{"compound": "Zn₂CuZr", "space_group": "Cmcm, #63", "method": "r²SCAN", "interband ε2 averaged over 800–2500 nm": 33}
{"compound": "AlTa₂Zr", "space_group": "P4mm, #99", "method": "r²SCAN", "interband ε2 averaged over 800–2500 nm": 33}
{"compound": "Ni₅SiSb", "space_group": "P4/mmm, #123", "method": "r²SCAN", "interband ε2 averaged over 800–2500 nm": 45}
{"compound": "Ni₃Tb₂Si₅", "space_group": "Ibam, #72", "method": "r²SCAN", "interband ε2 averaged over 800–2500 nm": 36}
{"compound": "Sc2RuZn2", "space_group": "I4/mmm", "method": "r²SCAN", "interband ε2 averaged over 800–2500 nm": 29}
{"compound": "MgPd5Ga", "space_group": "P4/mmm", "method": "r²SCAN", "interband ε2 averaged over 800–2500 nm": 27}
{"compound": "GaAuCu₄", "space_group": "Pmmn, #59", "method": "r²SCAN", "interband ε2 averaged over 800–2500 nm": 29}
{"compound": "Co₅TiSc₄", "space_group": "P4/mmm, #123", "method": "r²SCAN", "interband ε2 averaged over 800–2500 nm": 18}